DFT results

| formula | symmetry | method | result |
|---|---|---|---|
| rhombohedral Sb₂S₂Te | R3̄m, #166 | PET-OMat-S+D3(BJ) (machine-learned potential) | minimum optical phonon frequency ω_min at the Γ point (imaginary modes negative) 66.62 cm-1 |
| tetragonal CoPt₂Cu | P4/mmm, #123 | HSE06 hybrid DFT | density of states within about 0.2 eV of the Fermi energy 0.361 states/eV per atom; spin polarization P close to the Fermi level -29.00 %; largest local spin magnetic moment μ_spin 2.436 μ_B |